Computed values

With GGA-PBEsol, we obtain for Y2Cr3FeCo2C2 [Fmmm] (remark: not the ground state) a magnetization M of 0.49 Bohr magnetons per atom. Calculations on the (001) surface of Rb2VSe5 [C2] (14.8 Å film) with r²SCAN+rVV10 (remark: not the ground state) yield a magnetization M of 0.04 Bohr magnetons per atom.